DFT results

SrRu<sub>2</sub>SiP (100) [I4mm, tetragonal], 6.2 Å slab
functional: optB86b-vdW
vacuum work function: 4.04 eV

InSn (110) [I4<sub>1</sub>/amd, tetragonal], 3.4 Å slab
functional: LDA
vacuum work function: 4.23 eV

Ti<sub>2</sub>PtAl<sub>3</sub> (100) [Cmmm, orthorhombic], 9.5 Å slab
functional: GGA-PBEsol
vacuum work function: 4.10 eV

Mg<sub>2</sub>PdBi (110) [P4/mmm, tetragonal], 7.0 Å slab
functional: LDA
vacuum work function: 4.16 eV

Pd<sub>2</sub>Au<sub>5</sub>Ag<sub>2</sub> (100) [C2/m, monoclinic], 8.5 Å slab
functional: HSE
remark: doubtful
vacuum work function: 4.76 eV

Fe<sub>11</sub>Si (010) [Cmmm, orthorhombic], 5.9 Å slab
functional: HSE
vacuum work function: 4.83 eV

PbFe<sub>2</sub>SnO<sub>6</sub> (110) [Pmn2<sub>1</sub>, orthorhombic], 8.9 Å slab
functional: r²SCAN
remark: not the ground state
vacuum work function: 4.82 eV

Pd3Cu, (0001) film, about 9 Å thick
functional: r²SCAN
vacuum work function: 5.08 eV

BaLaNiRuO<sub>6</sub> (100) [I-4, tetragonal], 8.3 Å slab
functional: GGA-PBEsol
vacuum work function: 4.69 eV

Ni7Al3 [C2/m], (010) surface, 7.3 Å film
functional: HSE
vacuum work function: 4.58 eV

Sc<sub>2</sub>Ni<sub>2</sub>In, (100)-cut slab, film thickness ~7 Å, plane indexed on the ordered lattice, Pd replacing the outermost Ni atoms
functional: vdW-DF2
vacuum work function: 3.42 eV

Ir3Co [I4/mmm], (100) surface, 3.7 Å film
functional: GGA-PBEsol
vacuum work function: 5.51 eV

RhSn<sub>2</sub>, (101)-cut slab, around 11 Å in thickness
functional: GGA-PBEsol
vacuum work function: 4.44 eV

BaCuBiAs (100) [P4/nmm, tetragonal], 10.9 Å slab
functional: GGA-PBEsol
vacuum work function: 3.79 eV

BaCa2Mg2In2 [R-3m], (11-20) surface, 7.6 Å film
functional: HSE
vacuum work function: 3.26 eV

Ti<sub>3</sub>C (100) [Immm, orthorhombic], 9.1 Å slab
functional: HSE
vacuum work function: 3.07 eV